At the optB88-vdW//rev-vdW-DF2 level, the reaction SiF2I* → SiFI* + F* on Si-terminated TaSi2(10-12) (remark: the same calculation in rev-vdW-DF2 missed its lab check) shows an activation barrier relative to the adsorbed reactant of 0.59 eV.
According to r2SCAN+rVV10//rev-vdW-DF2, ring cleavage of surface-bound cyclo[CCH(O)CH₂CH₂CCHCH₂CH] to give the open-chain species CCHCH₂CHCCH₂CH₂CHO* on Ir(111) (remark: the same calculation in rev-vdW-DF2 missed its lab check) has an activation barrier relative to the adsorbed reactant of 0.88 eV.
According to r2SCAN+rVV10//rev-vdW-DF2, the reaction BCl3* → BCl2* + Cl* on Mo(111) (remark: the same calculation in rev-vdW-DF2 missed its lab check) has an activation barrier relative to the adsorbed reactant of 0.06 eV and an apparent activation energy relative to the gas-phase reactant of -2.83 eV.
At the r2SCAN+rVV10//rev-vdW-DF2 level, the surface reaction CH₂C(O)CHC(CH)O_ads → CH₂C(O)CHC(C)O_ads + H_ads on single-crystal Ru(101̄1) (remark: the same calculation in rev-vdW-DF2 missed its lab check) shows an activation barrier relative to the adsorbed reactant of 0.46 eV.
According to optB88-vdW//rev-vdW-DF2, the reaction CH3NHCCH2* → CH2CNHCH2* + H* on Rh(111) (remark: the same calculation in rev-vdW-DF2 missed its lab check) has an activation barrier relative to the adsorbed reactant of 0.79 eV.
According to r2SCAN+rVV10//rev-vdW-DF2, the surface reaction SiH₃CH₃(a) → CH₃(a) + SiH₃(a) over Ni-terminated Ni₂Si(100) (δ phase, axes b < a < c) (remark: the same calculation in rev-vdW-DF2 missed its lab check; it probably has a faster way to split; an earlier saddle may be higher) has an activation barrier relative to the adsorbed reactant of 0.93 eV and an apparent activation energy relative to the gas-phase reactant of -1.17 eV.
At the optB88-vdW//rev-vdW-DF2 level, the reaction Co(PF₃)* → Co* + PF₃* on Al/Co-terminated CoAl(110) (remark: the same calculation in rev-vdW-DF2 missed its lab check; the saddle has no imaginary mode on a rigid slab; an earlier saddle may be higher; the saddle is mainly another motion than the bond's breaking; the top lies below the separated reactants or products) shows an activation barrier relative to the adsorbed reactant of -0.04 eV.
According to optB88-vdW//rev-vdW-DF2, the reaction Cu(hfac)(vtms)* → Cu(vtms)* + hfac* on Al-terminated θ-CuAl2(001) (hfac: hexafluoroacetylacetonate, vtms: vinyltrimethylsilane, SiC5H12) (remark: the same calculation in rev-vdW-DF2 missed its lab check; the barrier may be too low, as DFT didn't follow the whole path; it probably has a faster way to split) has an activation barrier relative to the adsorbed reactant of 0.09 eV and an apparent activation energy relative to the gas-phase reactant of -3.60 eV.
At the optB88-vdW//rev-vdW-DF2 level, cleavage of CHOH* into CH* and OH* on γ-TiAl(110) terminated by Al (remark: the same calculation in rev-vdW-DF2 missed its lab check) shows an activation barrier relative to the adsorbed reactant of 0.00 eV.
At the rev-vdW-DF2 level, the surface reaction SiCl₃CH₃_ads → CH₃_ads + SiCl₃_ads on tetragonal MoSi₂(112), Si termination (remark: this method missed its lab check; a lower path, on which other bonds change too, may exist) shows an activation barrier relative to the adsorbed reactant of 1.68 eV and an apparent activation energy relative to the gas-phase reactant of 1.23 eV.
At the r2SCAN+rVV10//rev-vdW-DF2 level, the reaction PF2* → PF* + F* on Si-terminated IrSi(011) (axes b < a < c) (remark: the same calculation in rev-vdW-DF2 missed its lab check) shows an activation barrier relative to the adsorbed reactant of 0.51 eV.
According to RPBE//rev-vdW-DF2, the reaction AlH2(Cp)* → AlH2* + (Cp)* on Al/Rh-terminated RhAl(110) has an activation barrier relative to the adsorbed reactant of 0.24 eV and an apparent activation energy relative to the gas-phase reactant of -1.54 eV.
At the RPBE//rev-vdW-DF2 level, the reaction Mo(NH3)Cl* → MoCl* + NH3* on Mo/N-terminated β-Mo2N(001) shows an activation barrier relative to the adsorbed reactant of 0.97 eV.
At the RPBE//rev-vdW-DF2 level, the elementary step HCO* → CO* + H* on the Si-terminated (011) surface of MnP-type RhSi (axes b < a < c) shows an activation barrier relative to the adsorbed reactant of 0.69 eV.
At the rev-vdW-DF2 level, the surface reaction acac(ads) → CH₃C(O)CHC(CH₂)O(ads) + H(ads) on Cu(111) (acac: acetylacetonate) (remark: this method missed its lab check) shows an activation barrier relative to the adsorbed reactant of 1.16 eV.
At the rev-vdW-DF2 level, CCN* → CN* + C* on Al-terminated RuAl(100) (remark: this method missed its lab check) shows an activation barrier relative to the adsorbed reactant of 1.82 eV.
According to r2SCAN+rVV10//rev-vdW-DF2, the loss of one H atom from adsorbed CH₃CCHC(CH₃)O to the Co/Si-terminated CoSi(100) surface, leaving CH₃CCHC(CH₂)O* and H* (remark: the same calculation in rev-vdW-DF2 missed its lab check; the slab's lower magnetic state isn't used) has an activation barrier relative to the adsorbed reactant of 0.58 eV.
According to r2SCAN+rVV10//rev-vdW-DF2, the reaction SiF* → F* + Si* on Si/Ti-terminated C54-TiSi2(131) (axes a < b < c) (remark: the same calculation in rev-vdW-DF2 missed its lab check; the saddle is mainly another motion than the bond's breaking) has an activation barrier relative to the adsorbed reactant of 0.16 eV.
According to rev-vdW-DF2, the loss of one H atom from adsorbed NH₂NH to the N/Ti-terminated TiN(100) surface, leaving NH₂N* and H* (remark: this method missed its lab check) has an activation barrier relative to the adsorbed reactant of 1.49 eV.
At the RPBE//rev-vdW-DF2 level, the decomposition of adsorbed SiBr₂CH₃ to adsorbed SiBrCH₃ and adsorbed Br on silicon-terminated HfSi(210) (indexed with b < c < a) shows an activation barrier relative to the adsorbed reactant of 0.06 eV.
At the RPBE//rev-vdW-DF2 level, the surface reaction Al(CH₃CH(CH₂)CH₃)3F(ads) → Al(CH₃CH(CH₂)CH₃)3(ads) + F(ads) on Al₃Ti(110) with Al termination (remark: only an estimate, as no saddle converged) shows an activation barrier relative to the adsorbed reactant of 0.67 eV.
According to r2SCAN+rVV10//rev-vdW-DF2, the reaction star-C4* → CCC* + C* on Al/Ni-terminated NiAl(110) (star-C4: three bare carbon atoms around a fourth) (remark: the same calculation in rev-vdW-DF2 missed its lab check) has an activation barrier relative to the adsorbed reactant of 0.73 eV.
At the rev-vdW-DF2 level, the surface reaction CHCHCHCHCHC_ads → CHCHCCHCHC_ads + H_ads on single-crystal Ni(111) (remark: this method missed its lab check) shows an activation barrier relative to the adsorbed reactant of 0.64 eV.
At the RPBE//rev-vdW-DF2 level, the loss of one H atom from adsorbed CH₂CC to the Al/Sc-terminated Al₃Sc(111) surface, leaving CHCC* and H* shows an activation barrier relative to the adsorbed reactant of 0.61 eV.